DFT results

| formula | symmetry | case | functional | remark | result | experiment |
|---|---|---|---|---|---|---|
| tetragonal SrMnIrP2 | I-4m2, #119 | - | HSE | - | enthalpy of formation -0.54 eV/atom | - |
| orthorhombic Na4PdPtH4 | Cmmm, #65 | - | GGA-PBEsol | - | atomic volume 14.0 Å^3/atom | - |
| LaGaSi | Pmmm | - | HSE | - | atomic volume 22.3 Å^3/atom | - |
| rhombohedral HfZrVN2 | R3m, #160 | - | MS0 | - | theoretical energy band gap 0.00 eV | - |
| orthorhombic Hf3Co6Al2In | Immm, #71 | - | mBEEF | - | total magnetic moment per atom 0.25 μB per atom | - |
| tetragonal MgNbPt2 | P4/mmm, #123 | - | PET-OMat-S (machine-learned potential) | - | lowest optical-branch frequency at the BZ center (negative for an imaginary mode) 86.95 1/cm | - |
| Zr2VIn | P4/mmm | on the lattice of Zr2TaIn | HSE | - | DOS near E_F (about ±0.2 eV) 0.365 states/eV per atom; degree of spin polarisation around E_F -48.28 %; maximum local spin moment 2.411 μB | - |
| hexagonal ordered PbSe0.5Te0.5 | P-6m2, #187 | - | PET-MAD-S 1.6 (machine-learned potential) | - | atomic volume 39.8 Å^3/atom | - |
| tetragonal BaTa2O6 | P4/mmm, #123 | on the lattice of SrTa2O6 | HSE | - | theoretical energy band gap 3.77 eV | unstrained BaTa2O6 (orthorhombic): band gap = 4.1 eV |
| MgLa2Al | Fm-3m | - | r²SCAN | - | atomic volume 29.3 Å^3/atom | - |
| tetragonal NbPt3 | P4/mmm, #123 | on the lattice of MoPt3 | r²SCAN | - | DOS near E_F (about ±0.2 eV) 0.697 states/eV per atom; average band velocity magnitude at E_F 6.347 10⁵ m/s | - |
| rhombohedral CsSbTe2 | R-3m, #166 | - | GGA-PBEsol | - | atomic volume 38.0 Å^3/atom | - |
| rhombohedral La4Mg3Ga | R-3m, #166 | at 1 GPa | WC | - | DOS near E_F (about ±0.2 eV) 1.048 states/eV per atom | - |
| tetragonal Ti3Zn2Ge | P4/mmm, #123 | - | PET-OMat-S (machine-learned potential) | - | lowest optical-branch frequency at the BZ center (negative for an imaginary mode) 93.97 1/cm | - |
| rhombohedral ScAsO3 | R3m, #160 | - | SevenNet-0+D3(BJ) (machine-learned potential) | without LO-TO splitting | highest Γ-point phonon frequency 689 1/cm | - |
| rhombohedral PbBi2TiO6 | R3, #146 | - | r²SCAN | - | lattice constant a 5.919 Å; c lattice constant 14.93 Å; theoretical density 8.455 g/cm^3; average nearest-neighbour interatomic distance 2.097 Å | - |